DFT results

Calculations on a two-atom system of uncharged O and Ga in free space (lowest electronic state found, head-on collision, by centre-of-mass energy) with scalar-relativistic CCSD(T) (remark: not checked against measurements; less sure, as one determinant describes the pair poorly) yield a distance of closest approach at 3000 eV of 0.2505 Å.
Calculations on the band of the Si-O stretch of OH bonded to Si (mixed with the motion of the slab's own bonds; bend of OH bonded to Si; the higher in wavenumber of 2 such; one mode per cell) at the reacting site before the step O-MoCl4* + H2O → O-MoCl3(OH)* + HCl (earlier: MoCl5 binds at O-H and loses Cl as HCl) on α-cristobalite SiO2(101) with 4.9 single silanols per nm² (1.6 nm² cell) with PBEsol (remark: not checked against measurements) yield an integrated IR absorption intensity per cell, polarised along the surface normal of 9.0 km/mol.
Calculations on the reaction HN(CH3)2* → CH3NHCH2* + H* on Ni-terminated δ-Ni2Si(100) (axes b < a < c) with rev-vdW-DF2 yield a TS C···H distance (bond cleavage) of 1.62 Å, a rigid-slab imaginary frequency at the first-order saddle point, given as a positive number of 942 cm^-1, a total net Bader charge of the adsorbed species in the TS geometry of -0.08 e and a zero-point energy contribution to the forward activation barrier of -0.16 eV.
Calculations on the reaction SiHCl3(g) + H* → SiHCl2* + HCl(g) (exchange with a surface group; the two bonds swap partners) at a surface Ge atom on Ge(111)-H surface (1.25 nm² cell) with ωB97M-V//r2SCAN+rVV10 with a CCSD(T) cluster correction (remark: not checked against measurements) yield a forward reaction barrier from the adsorbed state of 2.28 eV, a transition state energy with respect to the isolated reactants of 1.97 eV, a backward barrier from the adsorbed products of 1.81 eV and an overall energy barrier including desorption (largest rise from any state to a later one) of 2.28 eV.
Calculations on a Ga atom (with a share of the trapped electrons; neighbours O at 1.82, 1.85 and 1.91 Å; nearest metal Zn at 2.59 Å; 1.65 Å from the defect) at an O vacancy (charge 0; the missing O was bonded to 2 Ga and 2 Zn; nearest metals Ga at 1.4 Å, Ga at 1.6 Å, Zn at 2.1 Å, Zn at 2.5 Å and Zn at 3.3 Å) in amorphous indium gallium zinc oxide with an atomic ratio of In:Ga:Zn = 1:3:6 with LAK on r2SCAN geometries (remark: such values missed their lab check; a learned potential made the glass) yield a C_Q(⁷¹Ga) of 15.7 MHz and an asymmetry η_Q of the quadrupole coupling tensor of 0.20.
With ωB97X-D3(BJ), we obtain for gaseous Si(SiH3)Cl (name: chloro(silyl)silicon) a central-atom Hirshfeld charge q(Si) of 0.18 e, a total charge of the silyl moiety in the Hirshfeld scheme of -0.06 e and a stockholder (Hirshfeld) charge on Cl of -0.12 e.
Calculations on an In atom (with a share of the trapped electrons; neighbours O at 2.10, 2.14, 2.21 and 2.57 Å; nearest metal Ga at 2.67 Å; 1.56 Å from the defect) at an O vacancy holding one H (charge -1; as H on metal; the missing O was bonded to 1 In and 2 Ga; nearest metals Ga at 1.5 Å, In at 1.6 Å, Ga at 2.3 Å, Ga at 3.3 Å and Zn at 3.6 Å) in amorphous In-Ga-Zn oxide (In:Ga:Zn = 1:4:1) with HSE06 ΔSCF on r2SCAN geometries (remark: not checked against measurements; a learned potential made the glass; metals trap two of the electrons, and in HSE06 such forms are almost never as stable as charge +1; without the cell's charged background, about 0.2 eV higher per unit of positive charge) yield a XPS chemical shift ΔE_b of the In 3d level relative to its mean in the defect-free film of -0.40 eV.
With LDA, we obtain for perovskite-type LaAlO3 (stress-free, space group Imma, pseudocubic axes a ≤ b ≤ c, single domain at 0 K and fixed strain) a lowest principal static k-value of 24.1, an intermediate principal static relative permittivity of 25.0 and a static dielectric constant κ along the highest-permittivity principal axis of 26.9.
Calculations on S-substituted Nb(110) (one host atom replaced in the top layer) (S relaxes off the site) with rev-vdW-DF2 (remark: this method missed its lab check on pure metals) yield an E_sub (S from H2S(g) − H2(g), Nb to Nb(s)) of -2.04 eV and a segregation energy relative to the equivalent site 4.6 Å below the surface (negative if this site is favored) of -1.37 eV.
With PBE0-D3(BJ), we obtain for gaseous B(SiMe3)3 a B-Si bond length (central atom to ligand) of 2.011 Å, a q(B) of the central atom, IAO of -0.51 e and a q_Bader(B), central atom of -1.76 e.
With rev-vdW-DF2, we obtain for an ordered monolayer of the carboxylic acid C7H5F9O2 (R-COOH → RCOO* + ½ H2, R = 1H,1H,2H,2H-perfluorohexyl) on Cu(111) (clean surface) (2.6 molecules per nm², 1 per cell) (remark: not checked against measurements) a ΔE_rxn per molecule (vs uncoated surface + gas, negative if favourable) of -0.88 eV, a grafting energy per unit area from the vapour onto the ungrafted surface (negative = favourable) of -2.3 eV/nm² and a work function of the surface without the monolayer of 5.08 eV.
With r2SCAN+rVV10, we obtain for W(CO)6 on Cl-terminated Si0.5Ge0.5(100)-(2×1), with one Cl per dimer atom (coverage 0.82 per nm², intact) (remark: one random arrangement of the alloy) an adsorption-induced deformation energy of the surface of 0.15 eV, an E(adsorbate in adsorbed geometry) − E(relaxed free adsorbate) of 0.00 eV, an interaction term of the adsorption energy, with adsorbate and surface in their deformed geometries of -0.62 eV and a nonlocal dispersion contribution to the adsorption energy of -0.49 eV.
With ωB97M-V//PBE0-D3(BJ), we obtain for the gas-phase reaction CH2CHNH2 → CH2CHNH + H a ΔH_rxn at 298 K of 371.4 kJ/mol.
Calculations on single Re atom on freestanding pristine monolayer 1H-MoTe2 with r2SCAN+rVV10 (remark: not checked against measurements; a trap on the path costs more to leave) yield a cross-layer diffusion barrier starting at the landing site of 0.02 eV.
With r2SCAN+rVV10, we obtain for Cu_5/α-Al2O3(0001) (clean surface) (lowest heaped or upright form) a shortest Cu-Cu distance in the cluster of 2.31 Å, a closest contact with a surface O atom of 1.94 Å, a sum of the Bader charges of the cluster atoms of 0.12 e, a net spin magnetisation of the cluster by Hirshfeld partitioning of 0.7 μB and an adhesion energy relative to the free cluster frozen in its supported geometry (positive = bound) of 4.27 eV.
With transition-state theory on optB88-vdW//r2SCAN+rVV10, we obtain for HfCl4 adsorbed on a full inhibitor layer of acetic acid (bound by AcOH → C2H3O* + O* + ½ H2; 3.9 per nm²) on bare (110) face of molybdenum (1.54 nm² cell) (remark: not checked against measurements; with estimated vibrations) an activation energy of non-dissociative desorption at 250 °C (Arrhenius) of 1.58 eV, a log10 of the rate coefficient for molecular desorption in s⁻¹ at 150 °C of -1.7, a log10 of the rate coefficient for molecular desorption in s⁻¹ at 250 °C of 1.9 and a log10 of the rate coefficient for molecular desorption in s⁻¹ at 350 °C of 4.3.
Calculations on the etch step (*Si)3SiH + HF(g) + NH3(g) → (*Si)3SiF + H2(g) + NH3(g) (HF replacing H, with NH3 as the proton's relay) on Si(111), with one H on each top Si atom (1.15 nm² cell) with transition-state theory on ωB97M-V//r2SCAN+rVV10 with a CCSD(T) cluster correction (remark: r2SCAN+rVV10 missed its lab check on barriers) yield a log10(k/s⁻¹) from the adsorbed state at 25 °C of -5.4, a log10(k/s⁻¹) from the adsorbed state at 250 °C of 1.6 and a log10(k/s⁻¹) from the adsorbed state at 600 °C of 5.2.
With r²SCAN, we obtain for O-deficient orthorhombic Pca2_1 HfO2 with uncompensated vacancies on 3.12% of the O sites ((111) film at +2% biaxial strain, Hf32O62 cell) (remark: not checked against measurements) an orientationally averaged static dielectric constant, clamped cell of 24.2, a film k value (static, out-of-plane, fixed strain) of 22.3, an average high-frequency dielectric constant ε_∞ of 5.05, an ε_11^S (static, a = long axis) of 20.7, a static dielectric tensor component ε_22 at constant strain of 26.5 and a static dielectric constant along the polar c axis at fixed strain of 25.5.
Calculations on Mo at an interstitial site (Mo_{i}) in TiTaN2 (space group I4_1/amd, No. 141) (an ordered alloy) with PBEsol on r2SCAN geometries (remark: not checked against measurements) yield a dissolution energy of Mo, referenced to bulk Mo of 8.97 eV.
Calculations on the P21/c monoclinic phase of ZrO2 with Co dopants at 3.12% of cation sites and charge-neutralizing O vacancies at 1.56% of sites (stress-free, one quasi-random Zr31CoO63 cell) with HSE06 on r2SCAN+rVV10 geometries (remark: not checked against measurements) yield a HOMO energy relative to the polar Pca2_1 phase, anion-aligned of 0.01 eV and a CBM relative to the polar Pca21 phase's CBM, anion-aligned of 0.14 eV.
Calculations on Mg replacing Si (Mg_{Si}) in 4H-SiC (space group P6_3mc, No. 186) (4H polytype, charge -1, spin 1/2, on the quasi-cubic site of Si, about Cs symmetry, nucleus: Si with 4 C at 1.85 to 1.89 Å, 1.85 Å from the atom with the most spin, mean of 2 alike) with PBEsol on HSE06 geometries (remark: a mean over unlike nuclei or directions; the isotropic part lacks core polarization) yield an isotropic part of the ²⁹Si hyperfine tensor of 16.7 MHz and an anisotropic ²⁹Si hyperfine constant b (A∥ = a + 2b) of 0.35 MHz.
Calculations on [FeF(OH)(H2O)4]⁺ dissolved in water (octahedral, sextet) with ωB97M-V/SMD//B3LYP-D4 with no outer waters yield an intrinsic atomic orbital partial charge on iron of 1.91 e, a net charge on the F ligand from IAO population analysis of -0.73 e, an average IAO charge per water ligand of 0.11 e, a partial charge on the hydroxide ligand from intrinsic atomic orbital analysis of -0.60 e, a q_IAO(most positive H) of 0.442 e and a Fe atomic spin density of 4.30.
Calculations on a free-standing (101) slab of tetragonal (P42/nmc) ZrO2 with 6 cation layers (indexed on a 3.6 × 3.6 × 5.2 Å cell, bare, doped with 1 La for Zr and 1 interstitial H per 45 Å² cell, dopants in the outermost cation layer) with r2SCAN on r2SCAN+rVV10 geometries (remark: the same calculation in r2SCAN+rVV10 missed its lab check) yield a La segregation energy with respect to the middle of the slab (negative values favour segregation) of -2.450 eV per La.
Calculations on a Ga atom (bonded to 4 O; 3.74 Å from the defect) at interstitial H (charge -1; as a hydroxyl; nearest metals Zn at 2.6 Å, In at 2.8 Å, In at 2.8 Å, Zn at 2.9 Å and Zn at 3.1 Å) in InGaZnO4 in a low-density amorphous state at 4.75 g/cm³ with r²SCAN (remark: not checked against measurements; a learned potential made the glass; it may ionize in a larger cell; metals trap two of the electrons, and in HSE06 such forms are almost never as stable as charge +1; without the cell's charged background, about 0.2 eV higher per unit of positive charge; with the core hole its sign may differ) yield an initial-state Ga 1s core-level shift (CLS) from the mean Ga binding energy in the defect-free film of -0.05 eV and a defect-induced initial-state shift in the Ga 1s binding energy of the same atom of -0.03 eV.
With r2SCAN on HSE06 geometries, we obtain for a vacancy of O in Si2N2O (space group Cmc21) (charge +1, spin 1/2, about Cs symmetry, nucleus: Si with 3 N at 1.69 to 1.70 Å, with the most spin, mean of 2 alike) (remark: this charge is never the stable one; the isotropic part lacks core polarization) an isotropic part of the ²⁹Si hyperfine tensor of -192 MHz and an anisotropic ²⁹Si hyperfine constant b (A∥ = a + 2b) of -22.0 MHz.
Calculations on an N atom (bonded to 2 C and Ta; N-C 1.40 to 1.46 Å, N-Ta 2.07 Å; one of 3 alike) of intact adsorbed Ta(NMe2)5 on Ir(111), with a quarter layer of O in fcc hollows (2×2) (coverage 0.98 per nm²) with r2SCAN+rVV10 (remark: at best metastable, as a reacted form is lower) yield a height relative to the topmost heavy atom of the surface before adsorption of 2.6 Å.
With PBE0-D3(BJ)//ωB97X-D3(BJ), we obtain for gaseous TeO2Br2 (name: dibromodioxotellurium) (remark: not checked against measurements) a first vertical ionization energy of 11.13 eV, an AIE of 10.57 eV, a vertical first electron affinity of 2.57 eV, an adiabatic electron affinity EA_ad of 3.79 eV and a vertical detachment energy of the anion of 4.55 eV.
Calculations on Si randomly substituted for Sc in ScSi (space group Cmcm, No. 63) (6.2 per 100 lattice sites, or 12% of the Sc sites) with PBEsol (remark: many defects may have changed form on relaxing) yield a g(E_F), electronic density of states per atom at the Fermi level of 0.53 states/(eV atom).
With PBEsol, we obtain for an isolated Ru adatom at the B-type step of Ru(0001), triangular microfacet, with every third step-edge site occupied by Cu (remark: functionals disagree on its spin; the added element's arrangement is assumed) a minimum Ru distance at the step's foot of 2.47 Å, a net Bader charge at the bottom of the step of -0.06 e and a magnitude of the Hirshfeld spin moment at the step's foot of 0.00 μB.
With ωB97X-D3(BJ), we obtain for the transition state of the gas-phase oxidative addition Ru(C2H5)Cp(CO) + HI → RuH(C2H5)CpI(CO) (singlet path) a length of the breaking I–H bond of 1.62 Å, a MBO(I–H) for the breaking bond of 0.89, a Ru-I distance (forming bond) of 2.75 Å, a Mayer bond order between the bond-forming Ru and I atoms of 0.53, a Ru-H distance (forming bond) of 2.48 Å and a Mayer bond order between the bond-forming Ru and H atoms of 0.07.
Calculations on the dissociative attachment process e + AlBr3(C2H4) → Br + AlBr2(C2H4)⁻ in the gas phase with CCSD(T)//ωB97X-D3(BJ) (remark: not checked against measurements) yield a 0 K thermochemical threshold energy of 1.42 eV.
Calculations on gaseous WOCl4 in the saturated vapor over solid WOCl4 (chain structure, space group I4, 1 formula unit per primitive cell) with PBE0-D4//rev-vdW-DF2 (remark: the same calculation in rev-vdW-DF2 missed its lab check on differences between like compounds; melting and decomposition are ignored) yield a mole fraction in the saturated vapor at a total pressure of 1 Torr of 1.